DFT results

r2SCAN gives ordered Mg<sub>0.25</sub>Cd<sub>0.75</sub>Se<sub>0.5</sub>Te<sub>0.5</sub> in Cmm2 an electron effective mass of 0.13 m0.
r2SCAN predicts that Na3WO3F3 in R3 has a volume per atom of 13 A^3/atom.
HISS gives LiSrCuCl<sub>3</sub>F<sub>3</sub> in P1 (remark: not the ground state) a magnetization M of 0.2 μ_B/atom.
rVV10 predicts that TiTe<sub>3</sub> in P2<sub>1</sub>/m has a K<sub>0</sub> of 36 GPa.